According to the study of a defect (r2SCAN, against HSE06's band edges, with one trapped carrier's self-interaction removed), Mg on Al's site in AlP (Pbca) has a ΔHf of the defect at EF = E_VBM + Eg/2 in its most favorable growth limit of 0.45 eV.

According to the study of a defect (r2SCAN, against HSE06's band edges), a N dopant on an O site in monoclinic HfZrO2S2 (P21, #4) has a ΔHf of the defect at EF = E_VBM + Eg/2 in its most favorable growth limit of 0.75 eV.

At the the study of a defect (r2SCAN+rVV10, against HSE06's band edges) level, a H interstitial in orthorhombic Cu3PSeS3 (Pmn21, #31) shows a ΔHf of the defect at EF = E_VBM + Eg/2 in its most favorable growth limit of 1.74 eV and a H⁺ interstitial formation energy at the valence band edge of 1.06 eV.

According to the study of a defect (r2SCAN, against HSE06's band edges), interstitial H in LiCuZnTe2 (P-4m2) has a ΔHf of the defect at EF = E_VBM + Eg/2 in its most favorable growth limit of 1.64 eV.

According to the study of a defect (r2SCAN, against HSE06's band edges, with one trapped carrier's self-interaction removed), a Li dopant on a Mg site in cubic Mg2Hg2OF6 (Fd-3m, #227) has a ΔHf of the defect at EF = E_VBM + Eg/2 in its most favorable growth limit of 1.66 eV.

According to the study of a defect (r2SCAN, against HSE06's band edges), a C dopant on a N site in orthorhombic ZnSiN2 has a ΔHf of the defect at EF = E_VBM + Eg/2 in its most favorable growth limit of 2.01 eV.

According to the study of a defect (r2SCAN, against HSE06's band edges), a N dopant on a S site in rock-salt MgS (Fm-3m, #225) has a ΔHf of the defect at EF = E_VBM + Eg/2 in its most favorable growth limit of 1.08 eV.

At the the study of a defect (r2SCAN, against HSE06's band edges, with one trapped carrier's self-interaction removed) level, a Cd dopant on an In site in monoclinic Ca4In7RhO16 (Pm, #6) shows a ΔHf of the defect at EF = E_VBM + Eg/2 in its most favorable growth limit of -0.01 eV.

At the the study of a defect (r2SCAN, against HSE06's band edges, with one trapped carrier's self-interaction removed) level, a Na dopant on a Ca site in chalcopyrite CaGeN2 shows a ΔHf of the defect at EF = E_VBM + Eg/2 in its most favorable growth limit of 0.41 eV.

At the the study of a defect (r2SCAN+rVV10, against HSE06's band edges, with one trapped carrier's self-interaction removed) level, an As dopant on a Se site in orthorhombic AgAlTeSe (I212121, #24) shows a ΔHf of the defect at EF = E_VBM + Eg/2 in its most favorable growth limit of 0.74 eV.

At the the study of a defect (r2SCAN, against HSE06's band edges) level, a H interstitial in hexagonal KBa5Po(BO3)3 (P63mc, #186) shows a ΔHf of the defect at EF = E_VBM + Eg/2 in its most favorable growth limit of 1.20 eV.

At the the study of a defect (r2SCAN, against HSE06's band edges) level, a P dopant on a S site in rhombohedral Cu4TiS4 (R3m, #160) shows a ΔHf of the defect at EF = E_VBM + Eg/2 in its most favorable growth limit of 1.01 eV.